Computed values

Compound & System & Functional & Rh-O distance in the transition state (breaking bond) [Å] & Magnitude of the transition state's imaginary frequency (rigid slab) [cm-1] & Net Bader charge on the adsorbate in the transition state [e] & Zero-point correction to the forward barrier [eV] \\
\hline
dissociation of RhO(acac)* into Rh(acac)* and O* on Rh(111) & acac: acetylacetonate & rev-vdW-DF2 & 2.59 & 97 & -0.58 & -0.04 \\